{"formula": "H-doped Σ13 (320)[001] symmetric tilt grain boundary in fcc Cu", "case": "0.69 nm² per solute atom", "xc": "r2SCAN meta-GGA", "remark": "this method missed its lab check", "segregation energy at the most stable site, relative to an interstitial site in bulk Cu (negative = favorable segregation) [eV]": -0.26}